DFT-PBEsol predicts that Ca1 Mg2 Sb2 in P-3m1 (-0.75% biaxial strain in the (0001) plane) has a strain normal to the (0001) plane of 0.503 %.

MACE-MPA-0 (machine-learned potential) predicts that Ga1 In2 P3 in C222<sub>1</sub> has a formation energy of -0.3 eV per atom.

DFT-PBE gives hafnium oxide (HfO<sub>2</sub>) in Pca2<sub>1</sub> a hole mass (harmonic mean over directions) of 1.892 m_e.

MEAM (force field) gives MgLi2 in Fd-3m (+1% biaxial strain in the (001) plane) (remark: without LO-TO splitting) a highest zone-center phonon of 411 cm⁻¹.

DFT-PBE gives Hf1 O8 Ti2 V1 in Cmmm (remark: doubtful: it includes the strain energy of another functional's geometry) a formation energy of -3.0 eV per atom.

optB86b-vdW gives Pb2HfTiO6 in P4/mmm (at 6 GPa) a hole mass (harmonic mean over directions) of 0.432 m_e.

WC predicts that Ge2 Hf1 O6 Ti1 in Pmm2 (remark: doubtful: it includes the strain energy of another functional's geometry) has a formation energy of -2.3 eV per atom.

mBJ predicts that In1 N3 Sc1 Y1 in Cm (+1.5% shear strain between [001] and [010]) has a hole mass (harmonic mean over directions) of 0.581 m_e.

MACE-MPA-0+D3(BJ) (machine-learned potential) predicts that Ge3 N4 O2 Si1 in P1 (-0.8% uniaxial strain along [010]) has a volume of 13 Å³ per atom.

DFT-PBE gives PbTiO3 in Amm2 a formation energy of -2.3 eV per atom. In the lab, PbTiO3 (P4mm) shows a formation enthalpy of -1195 kJ/mol (298 K).

DFT-PBEsol gives Ti4Sn2CN in P-3m1 a volume of 14 Å³ per atom.

DFT-r2SCAN predicts that ordered ZnSe<sub>0.5</sub>Te<sub>0.5</sub> in Pm (-1.5% biaxial strain in the (001) plane) has a longest distance from Te to its first shell of neighbours of 2.628 Å and a strain normal to the (001) plane of 0.845 %.

DFT-PBEsol gives C1 Ge2 La1 Mn2 in P4/mmm a magnetic moment of 0.2 μB per atom.

DFT-PBEsol predicts that Ni3Cu3Sn2 in R3m (at 3 GPa) has a density of states within about 0.2 eV of the Fermi level of 0.442 states/eV per atom.

HSE03 gives HfZr2TiO8 in Pm (+3.6% uniaxial strain along [100]) a computed smallest direct gap of 4.808 eV.

DFT-r2SCAN gives La2 Mg1 O6 W1 in R-3 (+3.6% biaxial strain in the (11-20) plane) a lattice constant c of 13.34 Å, a density of 7.567 g/cm³, a mean distance to the nearest neighbour of 2.077 Å, a shortest distance from Mg to its first shell of neighbours of 2.041 Å, a longest distance from Mg to its first shell of neighbours of 2.094 Å and a strain normal to the (11-20) plane of -4.418 %.

WC predicts that MoCoNiSi6 in I4mm has a density of states within about 0.2 eV of the Fermi level of 0.333 states/eV per atom.

DFT-PBE predicts that As1 Bi1 Nb1 Ta1 in Imm2 (at 7.5 GPa) has a lattice constant a of 3.625 Å, a lattice constant b of 3.556 Å, a lattice constant c of 12.04 Å, a density of 11.94 g/cm³, a mean distance to the nearest neighbour of 2.655 Å and a mean distance from the Bi site to its 6 nearest neighbours of 2.811 Å.

DFT-PBEsol gives Mn1 Pb4 S2 Te3 in C2/m (+3% biaxial strain in the (001) plane) a computed band gap of 0.3 eV.

PBE+D3(BJ) gives BiYO2Te in I4mm (+2.4% uniaxial strain along [100], other dimensions held) a computed smallest direct gap of 1.226 eV.

MACE-MPA-0 (machine-learned potential) gives Li2GaAlO4 in P-3m1 a lowest optical phonon at the zone centre (negative if imaginary) of -207.4 cm⁻¹.

DFT (LDA) gives Fe2 Mn9 Pt1 in P4/mmm (-3% uniaxial strain along [100]) a density of states within about 0.4 eV of the Fermi level of 1.392 states/eV per atom, an energy relative to the unstrained cell of 9.463 meV/atom and a uniaxial stress, positive in tension of -9.062 GPa.

PET-OMat-S+D3(BJ) (machine-learned potential) predicts that O3-NaRuO<sub>2</sub> (-4.5% uniaxial strain along [0001]) has a lowest optical phonon at the zone centre (negative if imaginary) of 204.4 cm⁻¹.

rev-vdW-DF2 gives Mo3 Se6 Te2 W1 in P3m1 (-1% uniaxial strain along [1-100]) (remark: doubtful) an electron effective mass of 0.54 electron masses.